Formula  Space group  System  Theory  Remark  Surface energy [J/m²]
In4Sb3Se(112) slab  I-42m, no. 121  -  r2SCAN+rVV10  -  0.44
Li2Tl2GeTe4  Fmm2  (010) surface  r2SCAN+rVV10  -  0.27
Ag2CdGeSe4(100) slab  Pna2_1, no. 33  -  r²SCAN  -  0.20
CdSnSbP(021) slab  Cc, no. 9  -  r²SCAN  -  0.45
Na5AsS4Br2  Amm2  (110) surface  r2SCAN+rVV10  -  0.35
Re3Rh(10-10) slab  P6_3/mmc, no. 194  -  r²SCAN  -  2.76
SrSb3O6(10-11) slab  R-3, no. 148  -  PBEsol  perhaps lowered by a distortion  0.25
Bi2SeS2(100) slab  Pnma, no. 62  -  r2SCAN+rVV10  -  0.29
chalcopyrite ZnSnAs2(101) slab  -  -  r²SCAN  may be polar  0.80
Zn3ScGaO6(11-23) slab  R3m, no. 160  -  r²SCAN  -  1.41
ordered Mg0.5Zn0.5O(10-10) slab  P3m1, no. 156  -  r²SCAN  -  1.31
AgHgAsO4(110) slab  Cmcm, no. 63  -  r²SCAN  -  0.75
YNi4Cu8(301) slab  I4/mmm, no. 139  NM calculation  r²SCAN  -  1.88
SrCd3O4(010) slab  Cmmm, no. 65  -  r²SCAN  -  0.67
Sc4RhIn(111) slab  F-43m, no. 216  -  r²SCAN  -  1.24
chalcopyrite CuGaTe2(101) slab  -  -  r²SCAN  -  0.43